Simulation summary

Compound  System  Functional  Length of the Si–O bond to the leaving group [Å]
first intermediate in the aqueous cleavage of the Si-O bond of Si(OH)3-OH by H3PO4  no further explicit waters, etchant at 1 mol/L, associative path; at this point: adduct  B3LYP-D4/C-PCM  1.659